Compound & Space group & Case & Theory & Density of states within about 0.4 eV of the Fermi level [states/eV per atom] \\
\hline
hexagonal C2 Nb4 S1 Sn1 & P6̄m2 & neutral antisite carbon on the sulfur sublattice, 32-atom cell & r²SCAN+rVV10 & 0.430 \\